First-principles data

Nb2S2SeTe in P3m1, neutral Se vacancy, 24-atom cell, from the pure elements | MACE-MPA-0 (machine-learned potential) (remark: doubtful: it includes the strain energy of another functional's geometry) | formation energy 2.47 eV